DFT results

We ran DFT-PBEsol on Heusler YbAu2In ((111) in-plane biaxial strain of +1.5%) (remark: 4f levels left out) and found that its theoretical band gap is 0.00 eV.
We ran DFT-PBEsol on Sc5GaN6 (P2/m) (remark: doubtful: the gap is so narrow that the bands may be inverted) and found that its hole mass (harmonic mean over directions) is 0.357 m_e.